CH2CHCHCCH2 adsorbed on Si-terminated PtSi(011) (axes b < a < c) by rev-vdW-DF2 (remark: this method missed its lab check on binding energies) => ΔG<sub>ads</sub> (harmonic approximation, 200 °C, 10 Pa) -1.45 eV, ΔG<sub>ads</sub> (harmonic approximation, 300 °C, 10 Pa) -1.16 eV, ΔG<sub>ads</sub> (harmonic approximation, 400 °C, 10 Pa) -0.87 eV
polar orthorhombic HfO<sub>2</sub> [Pca2<sub>1</sub>, #29], interstitial tantalum atom by DFT-r2SCAN => Q<sub>Bader</sub>(Ta), q = +5 2.91 e, Q<sub>Bader</sub>(Ta), q = +4 2.56 e, Q<sub>Bader</sub>(Ta), q = +3 2.17 e, Q<sub>Bader</sub>(Ta), q = +2 1.78 e, Q<sub>Bader</sub>(Ta), q = +1 1.47 e, Q<sub>Bader</sub>(Ta), q = -1 0.94 e
amorphous SiO2 with 4.1 OH per nm², reaction O-H* + Hf(NMe2)4 → O-Hf(NMe2)3* + HNMe2 (Hf(NMe2)4 = tetrakis(dimethylamido)hafnium) at a full inhibitor layer of (3-aminopropyl)triethoxysilane (bound by APTES + H* → SiC7H18NO2* + C2H6O; 1.4 per nm²), less one molecule per cell,, 1.45 nm² cell by HSE06-D3(BJ)//r2SCAN+rVV10 (remark: not checked against measurements; one patch of a glass that a learned potential made; the slab has a lower form) => reaction energy from the separated reactants to the adsorbed products -2.21 eV, E(separated products) − E(separated reactants) -1.89 eV
intermetallic Rb<sub>2</sub>Au<sub>3</sub> [Immm, #71], r2SCAN structure, axes a < b < c by DFT-HSE06 => average Fermi velocity 11.0 ×10⁵ m/s
perovskite LaInO3, stress-free, space group Pnma, pseudocubic axes a ≤ b ≤ c by PBEsol on r2SCAN+rVV10 geometries (remark: not checked against measurements) => site-averaged aa component of the La Born effective charge tensor 3.88 e, average Born dynamical charge of La along b 4.32 e, avg. La Born effective charge (BEC, cc component) 4.32 e, site-averaged aa component of the In Born effective charge tensor 3.37 e, average Born dynamical charge of In along b 3.37 e, avg. In Born effective charge (BEC, cc component) 3.37 e
HexSH adsorbed on β-Si3N4(0001) with 6.0 F and 6.0 NH per nm², coverage 0.67 per nm², intact by RPBE-D3//r2SCAN+rVV10 (remark: not checked against measurements) => E<sub>ads</sub> (negative for stable adsorption) -0.61 eV
gaseous PdH(acac)⁻, anion of: (acetylacetonato)hydridopalladium by ωB97M-V//ωB97X-D3(BJ) => spin degeneracy of the electronic ground state 2
aqueous-phase Si–O bond scission in the SiO<sub>2</sub> model cluster Si(OSiH<sub>3</sub>)<sub>2</sub>(OH)-OSiH<sub>3</sub> by H2O with the assistance of ethylenediamine (EDA), 3 further explicit waters, etchant at 1 mol/L, associative path by r2SCAN-D4/SMD//B3LYP-D4 (remark: this method missed its lab check; in ωB97M-V/SMD it lies below a neighboring minimum, so is no barrier from that side) => Gibbs energy ΔG of transition state 2 (transfer of hydrogen) relative to the infinitely separated reactants at 25 °C 25.7 kJ mol⁻¹
amorphous In-Ga-Zn oxide (In:Ga:Zn = 1:2:1), random O atom, defect-free by LAK with a full core hole on r2SCAN geometries (remark: such values missed their lab check; a learned potential made the glass) => onset energy E<sub>onset</sub> of the O K absorption edge at 0.25 Mb (average of the 4 sites with a first coordination shell of 2 In, 1 Ga and 1 Zn, 1 eV broadening, calibrated against the measured ZnO peak) 532.19 eV, O K-edge absorption onset averaged over the 5 sites bonded to 1 In and 2 Ga (0.25 Mb threshold, 1 eV broadening, calibrated to the measured ZnO peak) 532.49 eV, onset energy E<sub>onset</sub> of the O K absorption edge at 0.25 Mb (average of the 3 sites with a first coordination shell of 1 In, 2 Ga and 1 Zn, 1 eV broadening, calibrated against the measured ZnO peak) 532.79 eV, onset energy E<sub>onset</sub> of the O K absorption edge at 0.25 Mb (average of the 3 sites with a first coordination shell of 1 In, 1 Ga and 1 Zn, 1 eV broadening, calibrated against the measured ZnO peak) 531.81 eV, O K-edge XAS centroid (528–548 eV, 1 eV broadening, calibrated to the measured ZnO peak, averaged over 32 sites) 538.57 eV, lowest O K-edge XAS centroid among 32 sites (528–548 eV window, 1 eV broadening, aligned to the experimental peak of ZnO) 538.04 eV
adsorbed NH<sub>3</sub> on a molybdenum (110) surface already covered with 1.7 ethylbenzene molecules per square nanometer, 1.75 nm² cell, PhEt: ethylbenzene by optB88-vdW//rev-vdW-DF2 (remark: the same calculation in rev-vdW-DF2 missed its lab check on clean surfaces; the search may have missed a lower arrangement of the layer) => adsorption energy (negative values indicate binding) -0.87 eV
Ru(0001) with one hcp-bound O atom per four top-layer Ru atoms (2×2 periodicity), surface Ru atom (bonded to H and 9 Ru; 1.2 Å below the adsorbate-free surface's top heavy atom; one of 2 alike) beside reacted SiH3 (split into SiH2 (on O and Ru) and H (on Ru)), coverage 0.99 per nm² by RPBE ΔSCF on r2SCAN+rVV10 geometries (remark: its lab check passed, but had no case like this; other products may be lower) => BE(Ru 3d5/2) relative to the Fermi edge with single-line experimental calibration 279.60 eV, Ru 3d5/2 CLS relative to the substrate component -0.40 eV
the aqueous half-reaction [VOCl(H2O)4]⁺ + H⁺ + e⁻ ⇌ [VCl(OH)(H2O)4]⁺ by ωB97M-V/SMD//B3LYP-D4 with no outer waters (remark: this method missed its lab check; the method's mean absolute error on like measurements is 0.49 V) => E° vs SHE 0.58 V
monoclinic ZrO<sub>2</sub> [P2<sub>1</sub>/c, #14], tellurium on the oxygen site, on the O site with 3 Zr neighbours at a mean 2.09 Å, net spin 1 μB at charge +3 and 0 μB at charge +2, in a metastable form at charge +3 by DD-r2SCAN (remark: it has rearranged away from the named sites; one charge is never the lowest (negative U); such values missed their lab check) => FWHM at 0 K of the luminescence from electron capture by a centre of charge +3 0.52 eV
anatase TiO2 with 1 Al for Ti and 1 Cl for O in 8 formula units, lowest arrangement found, stress-free, space group P1, the ideal anatase cell's axes a ≤ b, single domain at 0 K and fixed strain by DFT-PBEsol (remark: the same calculation in r2SCAN+rVV10 missed its lab check; the cell is polar, so this may be a frozen ferroelectric's response) => lowest principal value of the static dielectric constant κ 24.9, second-largest eigenvalue of the total (electronic + ionic) dielectric tensor 41.3, largest eigenvalue of the static dielectric tensor 68.3
periclase (MgO), oxygen interstitial, charge +1, spin 1/2, about C2h symmetry, nucleus: O with 6 Mg at 2.10 to 2.13 Å, 2.58 Å from the atom with the most spin, mean of 4 alike by DFT-HSE06 => isotropic ¹⁷O hyperfine constant A<sub>iso</sub> -4.99 MHz, uniaxial hyperfine constant b of the oxygen-17 nucleus (A∥ = a + 2b) -5.94 MHz, ¹⁷O NQCC -0.44 MHz, quadrupolar asymmetry parameter η<sub>Q</sub> 0.20, N↑ − N↓ in the atom's Voronoi cell 0.034 electrons, net s-electron spin within the atom's projector augmented-wave sphere 0.001 electrons
SiPh(OMe)3 adsorbed on Si(100)-(2×1), with one Cl on each dimer atom, coverage 0.42 per nm², intact by rev-vdW-DF2//r2SCAN+rVV10 (remark: not checked against measurements) => E<sub>ads</sub> (negative for stable adsorption) -0.52 eV